Crystal; Symmetry; Theory; ΔE_f [eV atom⁻¹]
TlLa11Mo12N36; C2; HSEsol; -0.88
CaBiAlTiO6; R3; r2SCAN; -2.85
ScFe; Pm-3m; r2SCAN; 0.12
LaSn; Cmcm; r2SCAN; -0.92